the reaction Ir(cyclo[CCH2CH2CHCHCH2CH2CH])(MeCp)* → Ir(MeCp)* + cyclo[CCH2CH2CHCHCH2CH2CH]* on Ir(111) by rev-vdW-DF2 (remark: this method missed its lab check; only an estimate, as no saddle converged) => transition-state energy relative to the adsorbed reactant 1.78 eV
CH₃Cl* → CH₃* + Cl* on Ni(111) by optB88-vdW//rev-vdW-DF2 (remark: the same calculation in rev-vdW-DF2 missed its lab check) => transition-state energy relative to the adsorbed reactant 0.57 eV, transition-state energy relative to the gas-phase reactant 0.05 eV
splitting of adsorbed H₂ into 2 adsorbed hydrogen atoms on the molybdenum (110) surface carrying 1.8 CH₂CHCH₂ species per square nanometer, surface cell area 1.12 nm² by RPBE//rev-vdW-DF2 => transition-state energy relative to the adsorbed reactant 0.05 eV, reverse barrier referenced to the products adsorbed separately 1.14 eV, transition-state energy relative to the gas-phase reactant -0.12 eV, change in apparent activation energy relative to the clean surface, both measured from the gas phase 0.02 eV
the reaction CH2CH* → CH2* + CH* on Ru(10-15) by optB88-vdW//rev-vdW-DF2 (remark: the same calculation in rev-vdW-DF2 missed its lab check) => transition-state energy relative to the adsorbed reactant 0.94 eV
surface reaction HCl(ads) → Cl(ads) + H(ads) on Co/Si-terminated CoSi₂(110) by optB88-vdW//rev-vdW-DF2 (remark: the same calculation in rev-vdW-DF2 missed its lab check) => transition-state energy relative to the adsorbed reactant 0.10 eV, transition-state energy relative to the gas-phase reactant -0.21 eV
surface decomposition of Al(CH₃)₂ClF* to Al(CH₃)₂F* + Cl* on the Al termination of Al₃Ti(110) by r²SCAN+rVV10//rev-vdW-DF2 (remark: the same calculation in rev-vdW-DF2 missed its lab check) => transition-state energy relative to the adsorbed reactant 0.54 eV
reaction Rh(acac)(CO)2* → Rh(CH3C(O)CHC(CH2)O)(CO)2* + H* on Rh(111) precovered with 10.2 Si per nm², 1.57 nm² cell, acac: acetylacetonate by r²SCAN+rVV10//rev-vdW-DF2 (remark: the same calculation in rev-vdW-DF2 missed its lab check on clean surfaces' barriers; the slab's lower magnetic state isn't used) => transition-state energy relative to the adsorbed reactant 1.04 eV, transition-state energy relative to the gas-phase reactant -2.65 eV
dissociation of adsorbed IrH(PF₃) into adsorbed Ir(PF₃) and an adsorbed H atom on Si-terminated IrSi(011) (axes b < a < c) by optB88-vdW//rev-vdW-DF2 (remark: the same calculation in rev-vdW-DF2 missed its lab check) => transition-state energy relative to the adsorbed reactant 0.91 eV
the reaction (Cp)* → cyclo[CCHCHCHCH]* + H* on Si-terminated C54-TiSi2(111) by r²SCAN+rVV10//rev-vdW-DF2 (remark: the same calculation in rev-vdW-DF2 missed its lab check; the surface itself rearranges) => transition-state energy relative to the adsorbed reactant 1.08 eV
surface decomposition of MoBr₃* to MoBr₂* + Br* on the Si termination of Mo₃Si(110) by r²SCAN+rVV10//rev-vdW-DF2 (remark: the same calculation in rev-vdW-DF2 missed its lab check) => transition-state energy relative to the adsorbed reactant 0.22 eV
Mo(NH₂)* → Mo(NH)* + H* on the Mo/N-terminated β-Mo₂N(001) surface by RPBE//rev-vdW-DF2 => transition-state energy relative to the adsorbed reactant 1.27 eV
bond scission step SiHOC(CH₃)(CHC(CH₃)(O))* → SiOC(CH₃)(CHC(CH₃)(O))* + H* on the Ru/Si termination of CsCl-type RuSi(110) by rev-vdW-DF2 (remark: this method missed its lab check) => transition-state energy relative to the adsorbed reactant 0.85 eV
reaction Al(CH3CH(CH2)CH3)(N(CH3)2)* → Al(N(CH3)2)* + CH3CH(CH2)CH3* on Al-terminated Al3Ta(110) by optB88-vdW//rev-vdW-DF2 (remark: the same calculation in rev-vdW-DF2 missed its lab check) => transition-state energy relative to the adsorbed reactant 1.03 eV
reaction cyclo[C(C)CCHCHCH]* → cyclo[CCCHCHCH]* + C* on Al/Ni-terminated NiAl(110) by r²SCAN+rVV10//rev-vdW-DF2 (remark: the same calculation in rev-vdW-DF2 missed its lab check) => transition-state energy relative to the adsorbed reactant 0.87 eV
the reaction Al(CH3CH(CH2)CH3)F* → AlF* + CH3CH(CH2)CH3* on Al/Ir-terminated IrAl(110) by rev-vdW-DF2 (remark: this method missed its lab check) => transition-state energy relative to the adsorbed reactant 0.68 eV
surface reaction Al(N(CH₃)₂)Br₂(ads) → AlBr₂(ads) + N(CH₃)₂(ads) on Al₃Sc(111), Al/Sc-terminated by optB88-vdW//rev-vdW-DF2 (remark: the same calculation in rev-vdW-DF2 missed its lab check) => transition-state energy relative to the adsorbed reactant 0.84 eV, transition-state energy relative to the gas-phase reactant -1.31 eV
the reaction CH3C* → CH3* + C* on Al-terminated γ-TiAl(110) by RPBE//rev-vdW-DF2 => transition-state energy relative to the adsorbed reactant 1.33 eV
the reaction CH3CH2CH2* → CH3CHCH2* + H* on Si-terminated tetragonal MoSi2(112) by optB88-vdW//rev-vdW-DF2 (remark: the same calculation in rev-vdW-DF2 missed its lab check; the barrier may be too low, as DFT didn't follow the whole path) => transition-state energy relative to the adsorbed reactant 1.77 eV
Co(CO)₂(NO)(ads) → Co(CO)₂(ads) + NO(ads) on mixed-terminated (Al/Co) CoAl(110) by optB88-vdW//rev-vdW-DF2 (remark: the same calculation in rev-vdW-DF2 missed its lab check) => transition-state energy relative to the adsorbed reactant 0.89 eV
PH(ads) → H(ads) + P(ads) on δ-Ni₂Si(100) (Ni-terminated, cell axes b < a < c) by optB88-vdW//rev-vdW-DF2 (remark: the same calculation in rev-vdW-DF2 missed its lab check) => transition-state energy relative to the adsorbed reactant 0.13 eV
CH₂NH_ads → CHNH_ads + H_ads on aluminum-terminated theta-phase CuAl₂(001) by RPBE//rev-vdW-DF2 => transition-state energy relative to the adsorbed reactant 1.39 eV, transition-state energy relative to the gas-phase reactant -0.51 eV
surface decomposition of SiCl₂I* to SiClI* + Cl* on the Si termination of TaSi₂(10-12) by r²SCAN+rVV10//rev-vdW-DF2 (remark: the same calculation in rev-vdW-DF2 missed its lab check) => transition-state energy relative to the adsorbed reactant 0.25 eV
splitting of surface-bound Ta(NH₂)I into surface-bound TaI and NH₂ on the nitrogen-terminated (10-11) face of the epsilon phase of TaN by rev-vdW-DF2 (remark: this method missed its lab check) => transition-state energy relative to the adsorbed reactant 0.70 eV